Relaxed structures from a DFT study of N on O's site next to N on O's site in MgO (Fm-3m)

They can include metastable forms, forms that only their symmetry keeps from distorting, and reference structures, such as a clean host or a free molecule. Many lattices were held, and may come from another functional. Learned potentials proposed many of the starting structures, and made any amorphous part.

A supercell with the defect (39 Mg, 2 N and 37 O atoms, charge +3, net moment 1 μB), relaxed in r2SCAN:
78
Lattice="-6.3057 4.2038 -6.3057 4.2038 6.3057 -6.3057 6.3057 -4.2038 -6.3057" pbc="T T T"
Mg 2.107 4.232 -14.741
O 4.196 4.152 -14.66
Mg 6.29 4.178 -14.692
O 2.097 6.305 -14.73
N 2.852 0.754 -12.611
O -0.067 2.111 -12.612
Mg 6.493 2.097 -12.612
O 8.427 2.105 -12.612
Mg 10.381 2.093 -12.612
Mg 1.814 2.419 -12.612
O 6.253 4.145 -12.612
Mg -0.085 4.266 -12.612
O 2.139 4.276 -12.612
Mg 4.214 4.402 -12.612
O -0.008 6.281 -12.612
Mg 2.095 6.315 -12.612
Mg -0.024 8.257 -12.612
O 6.244 2.086 -10.562
O 4.196 4.152 -10.564
O 0.03 0.004 -10.513
O 4.207 0.009 -10.54
Mg 6.334 -0.001 -10.478
O 8.421 0.011 -10.507
O -2.123 2.091 -10.512
Mg -0.031 2.104 -10.487
O 2.114 2.111 -10.542
Mg 8.417 2.101 -10.495
Mg -2.098 4.181 -10.542
O 0 4.201 -10.52
Mg 2.107 4.232 -10.482
Mg 6.289 4.178 -10.531
O -2.106 6.299 -10.547
Mg 0.002 6.292 -10.513
O 2.097 6.305 -10.493
Mg -2.099 8.415 -10.529
O -0.005 8.419 -10.513
Mg 2.096 -0.011 -10.335
Mg 4.185 2.087 -10.334
Mg -4.209 4.193 -8.583
Mg -2.121 6.291 -8.584
O 4.182 -2.113 -8.405
Mg 6.275 -2.1 -8.43
Mg -0.013 0.022 -8.405
O 2.095 -0.003 -8.368
Mg 4.207 -0.023 -8.375
O 6.306 -0.003 -8.397
Mg -2.113 2.075 -8.434
O -0.002 2.112 -8.403
Mg 2.09 2.124 -8.376
O 4.2 2.095 -8.371
Mg 6.308 2.088 -8.404
O -2.098 4.214 -8.377
Mg 0.029 4.202 -8.439
O 2.115 4.215 -8.411
Mg 4.207 4.212 -8.388
O 6.3 4.215 -8.405
O -4.191 6.315 -8.375
O -0.061 6.29 -8.356
Mg 2.111 6.305 -8.423
Mg 4.188 -2.086 -6.306
O 0.007 0.039 -6.306
Mg 2.119 0.015 -6.306
O 4.18 -0.01 -6.306
O -2.107 2.037 -6.306
Mg 0.071 2.044 -6.306
O 2.106 2.109 -6.306
Mg 4.178 2.098 -6.306
Mg -1.791 3.915 -6.306
N -4.29 4.108 -6.306
O 0.071 4.23 -6.306
Mg 2.134 4.184 -6.306
O 4.211 4.21 -6.306
Mg -0.013 0.022 -4.206
O 2.095 -0.003 -4.244
Mg -2.113 2.075 -4.178
O -0.002 2.112 -4.209
Mg 2.091 2.124 -4.236
O 0.03 0.004 -2.099

A supercell with the defect (39 Mg, 2 N and 37 O atoms, charge +3, net moment 1 μB), relaxed in HSE06:
78
Lattice="-6.3057 4.2038 -6.3057 4.2038 6.3057 -6.3057 6.3057 -4.2038 -6.3057" pbc="T T T"
Mg 2.108 4.232 -14.742
O 4.196 4.15 -14.658
Mg 6.289 4.176 -14.691
O 2.097 6.305 -14.73
N 2.843 0.746 -12.611
O -0.067 2.11 -12.612
Mg 6.496 2.097 -12.612
O 8.427 2.105 -12.612
Mg 10.376 2.094 -12.612
Mg 1.812 2.423 -12.612
O 6.251 4.142 -12.612
Mg -0.086 4.267 -12.612
O 2.141 4.276 -12.612
Mg 4.216 4.405 -12.612
O -0.008 6.28 -12.612
Mg 2.095 6.315 -12.612
Mg -0.024 8.251 -12.612
O 6.242 2.085 -10.563
O 4.196 4.15 -10.565
O 0.032 0.005 -10.512
O 4.205 0.012 -10.541
Mg 6.333 -0.001 -10.477
O 8.421 0.012 -10.507
O -2.123 2.09 -10.513
Mg -0.029 2.103 -10.486
O 2.116 2.109 -10.542
Mg 8.417 2.101 -10.494
Mg -2.096 4.18 -10.543
O 0.001 4.201 -10.521
Mg 2.108 4.232 -10.481
Mg 6.289 4.176 -10.532
O -2.106 6.299 -10.549
Mg 0.003 6.292 -10.512
O 2.097 6.305 -10.493
Mg -2.098 8.417 -10.529
O -0.005 8.42 -10.512
Mg 2.097 -0.011 -10.323
Mg 4.184 2.087 -10.328
Mg -4.209 4.193 -8.595
Mg -2.121 6.291 -8.589
O 4.182 -2.113 -8.405
Mg 6.276 -2.101 -8.432
Mg -0.015 0.022 -8.405
O 2.094 -0.003 -8.363
Mg 4.209 -0.024 -8.375
O 6.307 -0.003 -8.397
Mg -2.115 2.076 -8.435
O -0.003 2.113 -8.402
Mg 2.09 2.126 -8.375
O 4.2 2.095 -8.368
Mg 6.309 2.088 -8.405
O -2.1 4.215 -8.377
Mg 0.028 4.203 -8.44
O 2.115 4.216 -8.41
Mg 4.208 4.214 -8.389
O 6.3 4.216 -8.405
O -4.189 6.313 -8.375
O -0.064 6.289 -8.354
Mg 2.111 6.305 -8.424
Mg 4.188 -2.085 -6.306
O 0.007 0.041 -6.306
Mg 2.12 0.015 -6.306
O 4.181 -0.011 -6.306
O -2.109 2.038 -6.306
Mg 0.072 2.043 -6.306
O 2.107 2.111 -6.306
Mg 4.178 2.098 -6.306
Mg -1.788 3.912 -6.306
N -4.288 4.11 -6.306
O 0.07 4.231 -6.306
Mg 2.134 4.184 -6.306
O 4.212 4.212 -6.306
Mg -0.015 0.022 -4.207
O 2.094 -0.003 -4.249
Mg -2.115 2.076 -4.177
O -0.003 2.114 -4.21
Mg 2.09 2.126 -4.236
O 0.032 0.005 -2.1

A supercell with the defect (39 Mg, 2 N and 37 O atoms, charge +3, net moment 1 μB), relaxed in PBEsol:
78
Lattice="-6.3057 4.2038 -6.3057 4.2038 6.3057 -6.3057 6.3057 -4.2038 -6.3057" pbc="T T T"
Mg 2.106 4.233 -14.741
O 4.195 4.152 -14.66
Mg 6.29 4.18 -14.694
O 2.096 6.305 -14.73
N 2.859 0.762 -12.611
O -0.071 2.111 -12.612
Mg 6.486 2.097 -12.612
O 8.427 2.105 -12.612
Mg 10.386 2.093 -12.612
Mg 1.814 2.42 -12.611
O 6.252 4.145 -12.612
Mg -0.086 4.266 -12.612
O 2.137 4.28 -12.612
Mg 4.213 4.395 -12.612
O -0.008 6.281 -12.612
Mg 2.094 6.316 -12.612
Mg -0.023 8.262 -12.612
O 6.244 2.086 -10.562
O 4.195 4.151 -10.563
O 0.03 0.004 -10.513
O 4.207 0.01 -10.545
Mg 6.336 -0.002 -10.478
O 8.421 0.01 -10.506
O -2.124 2.092 -10.511
Mg -0.032 2.103 -10.488
O 2.114 2.109 -10.546
Mg 8.415 2.101 -10.497
Mg -2.099 4.182 -10.54
O 0 4.2 -10.52
Mg 2.106 4.233 -10.482
Mg 6.29 4.18 -10.529
O -2.106 6.298 -10.544
Mg 0.001 6.293 -10.512
O 2.096 6.305 -10.493
Mg -2.099 8.414 -10.527
O -0.005 8.42 -10.514
Mg 2.096 -0.011 -10.342
Mg 4.183 2.086 -10.345
Mg -4.21 4.193 -8.576
Mg -2.122 6.289 -8.573
O 4.181 -2.112 -8.406
Mg 6.274 -2.1 -8.429
Mg -0.013 0.02 -8.405
O 2.095 -0.003 -8.368
Mg 4.207 -0.021 -8.377
O 6.306 -0.004 -8.398
Mg -2.113 2.075 -8.432
O -0.002 2.112 -8.403
Mg 2.092 2.122 -8.377
O 4.2 2.094 -8.373
Mg 6.307 2.089 -8.406
O -2.099 4.214 -8.373
Mg 0.03 4.201 -8.439
O 2.116 4.214 -8.411
Mg 4.207 4.21 -8.39
O 6.301 4.216 -8.404
O -4.192 6.313 -8.371
O -0.062 6.29 -8.356
Mg 2.11 6.305 -8.421
Mg 4.185 -2.086 -6.306
O 0.007 0.038 -6.306
Mg 2.118 0.014 -6.306
O 4.179 -0.01 -6.306
O -2.105 2.036 -6.306
Mg 0.072 2.044 -6.306
O 2.108 2.109 -6.306
Mg 4.179 2.098 -6.306
Mg -1.79 3.917 -6.306
N -4.289 4.108 -6.306
O 0.077 4.228 -6.306
Mg 2.137 4.185 -6.306
O 4.212 4.21 -6.306
Mg -0.013 0.02 -4.207
O 2.095 -0.003 -4.243
Mg -2.113 2.075 -4.18
O -0.002 2.113 -4.208
Mg 2.092 2.122 -4.235
O 0.03 0.004 -2.098

A supercell with the defect (39 Mg, 2 N and 37 O atoms, charge +3, net moment 1 μB), relaxed in RPBE:
78
Lattice="-6.3057 4.2038 -6.3057 4.2038 6.3057 -6.3057 6.3057 -4.2038 -6.3057" pbc="T T T"
O 4.194 4.148 -14.658
Mg 2.104 4.232 -14.741
Mg 6.289 4.18 -14.695
O 2.095 6.304 -14.731
N 2.887 0.789 -12.611
O -0.074 2.109 -12.612
Mg 6.478 2.096 -12.612
O 8.426 2.105 -12.612
Mg 10.392 2.095 -12.612
Mg 1.81 2.421 -12.612
O 6.249 4.142 -12.612
Mg -0.086 4.265 -12.612
O 2.136 4.279 -12.612
Mg 4.211 4.386 -12.612
O -0.009 6.282 -12.612
Mg 2.094 6.314 -12.612
Mg -0.02 8.269 -12.612
O 6.24 2.085 -10.564
O 4.194 4.148 -10.565
O 0.03 0.003 -10.514
O 4.208 0.009 -10.544
Mg 6.336 -0.003 -10.479
O 8.422 0.01 -10.506
O -2.126 2.091 -10.511
Mg -0.033 2.102 -10.488
O 2.112 2.11 -10.545
Mg 8.414 2.101 -10.499
Mg -2.1 4.183 -10.539
O 0 4.199 -10.52
Mg 2.104 4.232 -10.482
Mg 6.289 4.18 -10.528
O -2.106 6.298 -10.541
Mg 0 6.293 -10.51
O 2.095 6.304 -10.492
Mg -2.099 8.412 -10.525
O -0.005 8.421 -10.514
Mg 4.182 2.084 -10.353
Mg 2.097 -0.01 -10.345
Mg -4.209 4.194 -8.572
Mg -2.124 6.288 -8.564
O 4.18 -2.112 -8.406
Mg 6.272 -2.101 -8.43
Mg -0.014 0.017 -8.405
O 2.094 -0.004 -8.369
Mg 4.206 -0.021 -8.379
O 6.306 -0.005 -8.398
Mg -2.113 2.074 -8.433
O -0.003 2.112 -8.403
Mg 2.092 2.121 -8.379
O 4.2 2.094 -8.376
Mg 6.305 2.089 -8.407
O -2.097 4.213 -8.374
Mg 0.03 4.201 -8.439
O 2.116 4.214 -8.411
Mg 4.207 4.208 -8.393
O 6.301 4.217 -8.404
O -4.194 6.314 -8.372
O -0.065 6.289 -8.353
Mg 2.108 6.304 -8.418
Mg 4.181 -2.088 -6.306
O 0.006 0.035 -6.306
Mg 2.116 0.012 -6.306
O 4.177 -0.011 -6.306
O -2.106 2.034 -6.306
Mg 0.072 2.044 -6.306
O 2.109 2.109 -6.306
Mg 4.181 2.098 -6.306
Mg -1.787 3.914 -6.306
N -4.265 4.132 -6.306
O 0.077 4.229 -6.306
Mg 2.139 4.186 -6.306
O 4.217 4.214 -6.306
Mg -0.014 0.017 -4.207
O 2.094 -0.004 -4.242
Mg -2.112 2.074 -4.179
O -0.003 2.112 -4.209
Mg 2.092 2.121 -4.233
O 0.03 0.003 -2.098
